First-principles data

[BEEF-vdW on rescaled rev-vdW-DF2 geometries] Nb in place of one Ir atom 2.2 Å below the Ir(111) surface (remark: the same calculation in rev-vdW-DF2 missed its lab check on pure metals): substitution energy (Nb taken from solid Nb, Ir returned to solid Ir) = -2.65 eV, segregation energy (from the like site 4.4 Å deep, negative if this site is favored) = -0.61 eV
[BEEF-vdW on rescaled rev-vdW-DF2 geometries] C-doped Ru(10-10) (one substitutional dopant, site 3.0 Å below the surface), relaxed C position: off-site (remark: the same calculation in rev-vdW-DF2 missed its lab check on pure metals): substitution energy (C taken from gaseous CH4 minus 2 H2, Ru returned to solid Ru) = 4.41 eV, segregation energy (from the like site 4.6 Å deep, negative if this site is favored) = -0.15 eV